| formula | case | theory | remark | minimum bond distance r_min(Si–O) [Å] | longest Si–O bond length [Å] | length of the Si-N bond to the adsorbed species [Å] |
|---|---|---|---|---|---|---|
| amorphous SiO2 with 4.1 OH per nm² | surface Si atom (bonded to 4 O, and to N of the adsorbate; 1.4 Å below the adsorbate-free surface's top heavy atom) beside intact adsorbed Hf(NEtMe)4, coverage 0.69 per nm² | r²SCAN+rVV10 | one small patch, and a learned potential made the glass; the surface is metastable, as it has a lower form; at best metastable, as a reacted form is lower | 1.68 | 1.84 | 1.86 |